DFT results

Formula	Space group	Case	Method	Remark	Result	measured
LaPtSi	P4/nmm	-	r2SCAN+rVV10	-	average volume per atom 21.1 Å³/atom	-
KGeCl₃	P2₁/m	gap: G0W0, wavelength: 589, thickness: 500	r2SCAN with independent particles and G0W0's gap	-	spread of the absorption onset energy E_onset between polarisations 0.16 eV; absorption coefficient at 589 nm 0.00 per μm; independent-particle electronic dielectric constant 2.90; Abbe no. 38.4	-
Mn₂O₃(OH)	P2₁	-	HSE06	-	HSE06 band gap 0.17 eV	-
LaZrPN₄	P2₁/m	-	r2SCAN+rVV10	-	average volume per atom 13.0 Å³/atom	-
RbPb₂Br₅	I4/mcm	-	r2SCAN	-	density 5.59 g/cm^3; E_hull (compound itself excluded from the hull) -13 meV atom⁻¹; crystal binding energy relative to isolated atoms 2.96 eV/atom	-
cubic MoO₃	-	NSP calculation	PBE	-	E_form -1.84 eV/atom	MoO3 (molybdite, Pnma): formation enthalpy -745.2 kJ/mol (298 K)
RbGaSn2S6	P1	-	r2SCAN+rVV10	the crystal is unstable	negative of the reaction energy for O₂ uptake 4.51 eV per molecule	-
LuSF	P4/nmm	-	r2SCAN	-	computed E_g 1.83 eV	-